When Ge on La's site next to interstitial O in hexagonal La2O3 in P-3m1 (charge 0, spin 1/2, about C1 symmetry, nucleus: La with 8 O at 2.39 to 2.82 Å, 2.82 Å from the atom with the most spin, mean of 2 alike) is calculated with DFT-HSE06 (remark: this charge is never the stable one; the isotropic part lacks core polarization), the lanthanum-139 principal hyperfine constant closest to zero is -17.3 MHz, the intermediate-magnitude principal value of the ¹³⁹La hyperfine tensor is -18.0 MHz and the principal ¹³⁹La hyperfine coupling of largest magnitude is -22.1 MHz.